## OsPAs in Pmn21, at 8 GPa
HSEsol results
theoretical E_g (direct): 1.754 eV

## TiSiC2 in P3m1
DFT (PBE) results
theoretical E_g (direct): 1.291 eV

## Mg2Cd4Se3Te3 in P3m1
GLLB-SC results
theoretical E_g (direct): 1.399 eV

## LuInGa2O6 in Cm
hybrid DFT (HSE06) results
theoretical E_g (direct): 3.494 eV